DFT results

- CuHf3N (space group Cmcm, orthorhombic): r2SCAN meta-GGA reflectance at 450 nm 43 %, reflectance at 550 nm 52 %, reflectance at 633 nm 52 %, reflectance at 650 nm 52 %
- Ca2RhAl3 (space group R-3m): r2SCAN meta-GGA reflectance at 450 nm 49 %, reflectance at 550 nm 57 %, reflectance at 633 nm 59 %, reflectance at 650 nm 59 %
- InMg2Zn (space group P4/mmm, tetragonal): r2SCAN meta-GGA reflectance at 450 nm 84 %, reflectance at 550 nm 83 %, reflectance at 633 nm 75 %, reflectance at 650 nm 73 %
- SnYZn (space group P63/mmc, hexagonal): r2SCAN meta-GGA reflectance at 450 nm 52 %, reflectance at 550 nm 51 %, reflectance at 633 nm 58 %, reflectance at 650 nm 58 %
- MgRhAu (space group Cm): r2SCAN meta-GGA reflectance at 450 nm 53 %, reflectance at 550 nm 53 %, reflectance at 633 nm 56 %, reflectance at 650 nm 56 %
- HfV2H4 (space group I41/a): r2SCAN meta-GGA reflectance at 450 nm 54 %, reflectance at 550 nm 61 %, reflectance at 633 nm 57 %, reflectance at 650 nm 58 %
- YNi2Zn10 (space group Fmmm): r2SCAN meta-GGA reflectance at 450 nm 58 %, reflectance at 550 nm 61 %, reflectance at 633 nm 63 %, reflectance at 650 nm 63 %
- SnTaTe2 (space group P-6m2, hexagonal): r²SCAN+rVV10 reflectance at 450 nm 39 %, reflectance at 550 nm 42 %, reflectance at 633 nm 47 %, reflectance at 650 nm 48 %
- Ca2SrZn (space group P4mm, tetragonal): r2SCAN meta-GGA reflectance at 450 nm 43 %, reflectance at 550 nm 70 %, reflectance at 633 nm 76 %, reflectance at 650 nm 77 %
- La4As2PS (space group P2/m): r²SCAN+rVV10 reflectance at 450 nm 29 %, reflectance at 550 nm 30 %, reflectance at 633 nm 31 %, reflectance at 650 nm 30 %
- AuMg3N (space group Pm-3m, cubic): r2SCAN meta-GGA reflectance at 450 nm 28 %, reflectance at 550 nm 69 %, reflectance at 633 nm 71 %, reflectance at 650 nm 71 %
- cubic perovskite CsEuF3: r2SCAN meta-GGA reflectance at 450 nm 3 %, reflectance at 550 nm 8 %, reflectance at 633 nm 11 %, reflectance at 650 nm 10 %
- IrZn2Zr (space group Pmmn, orthorhombic): r2SCAN meta-GGA reflectance at 450 nm 55 %, reflectance at 550 nm 55 %, reflectance at 633 nm 51 %, reflectance at 650 nm 51 %
- Cu15SiZn4 (space group P4/mmm, tetragonal): r2SCAN meta-GGA reflectance at 450 nm 49 %, reflectance at 550 nm 68 %, reflectance at 633 nm 83 %, reflectance at 650 nm 86 %
- Al9Sr3Zn2 (space group Immm, orthorhombic): r2SCAN meta-GGA reflectance at 450 nm 64 %, reflectance at 550 nm 63 %, reflectance at 633 nm 63 %, reflectance at 650 nm 62 %
- ordered Ba0.25Sr0.75Al2 (space group R3m, rhombohedral): r2SCAN meta-GGA reflectance at 450 nm 56 %, reflectance at 550 nm 56 %, reflectance at 633 nm 63 %, reflectance at 650 nm 64 %
- GaTh (space group Pnma, orthorhombic): r2SCAN meta-GGA reflectance at 450 nm 61 %, reflectance at 550 nm 60 %, reflectance at 633 nm 59 %, reflectance at 650 nm 59 %
- AgGaLa2 (space group Fm-3m, cubic): r2SCAN meta-GGA reflectance at 450 nm 56 %, reflectance at 550 nm 58 %, reflectance at 633 nm 54 %, reflectance at 650 nm 54 %
- Ge3NiSr2 (space group Fmmm, orthorhombic): r2SCAN meta-GGA reflectance at 450 nm 41 %, reflectance at 550 nm 40 %, reflectance at 633 nm 40 %, reflectance at 650 nm 40 %
- ordered InSb0.75As0.25 (space group P-43m, cubic): r²SCAN+rVV10 reflectance at 450 nm 39 %, reflectance at 550 nm 39 %, reflectance at 633 nm 40 %, reflectance at 650 nm 41 %
- In3Sb2 (space group P-3m1): r²SCAN+rVV10 reflectance at 450 nm 68 %, reflectance at 550 nm 67 %, reflectance at 633 nm 67 %, reflectance at 650 nm 68 %
- BaPtAuZn2 (space group I4mm): r2SCAN meta-GGA reflectance at 450 nm 50 %, reflectance at 550 nm 55 %, reflectance at 633 nm 66 %, reflectance at 650 nm 66 %
- MnRh2W (space group P4/mmm, tetragonal): r2SCAN meta-GGA reflectance at 450 nm 62 %, reflectance at 550 nm 63 %, reflectance at 633 nm 62 %, reflectance at 650 nm 61 %
- NbRhIn (space group P63/mmc): r2SCAN meta-GGA reflectance at 450 nm 62 %, reflectance at 550 nm 61 %, reflectance at 633 nm 61 %, reflectance at 650 nm 60 %